We ran LAK on r2SCAN geometries on an O atom (bonded to 4 Zn; 3.34 Å from the defect) at an O vacancy (charge 0; the missing O was bonded to 1 In and 3 Zn; nearest metals Zn at 1.7 Å, In at 1.8 Å, Zn at 2.1 Å, Zn at 2.2 Å and Zn at 3.2 Å) in amorphous In-Zn oxide (In:Zn = 1:5) (remark: such values missed their lab check; a learned potential made the glass; includes a lasting rearrangement of the glass; the sign means little, as η is near 1) and found that its ¹⁷O C_Q is 3.09 MHz.